Simulation summary

BiITe/BiI3 vdW heterojunction by r2SCAN+rVV10 → potential step due to the interface dipole 0.027 eV
film of cubic C(100) on Sr3Sn2O7(100) by r2SCAN+rVV10 → interface dipole potential step ΔV 3.09 eV
film of MgSiAs2(101) on CuFeO2(01-12) by r2SCAN+rVV10 → interface dipole potential step ΔV -0.01 eV
film of MgB4(100) on ZnTiO3(0001) by r2SCAN+rVV10 → interface dipole potential step ΔV -0.12 eV